compound  space group  method  undoped conductivity over relaxation time (600 K) [×10¹⁸ per Ω m s]  undoped conductivity over relaxation time (900 K) [×10¹⁸ per Ω m s]
La₃Ta₂N₅Se₂  I4/mmm  HSE06+SOC  0.0054  0.092